First-principles data

Within HSE06, LaNiSi2 (space group R3m, No. 160) is found to have a theoretical bandgap of 0.0 eV.